Formula; Space group; Method; V/N [Å^3/atom]
C3IN; P2_1/m, No. 11; r2SCAN+D3(BJ); 21.1
Sr2Ca4TeS5; C2, No. 5; DFT (PBEsol); 25.2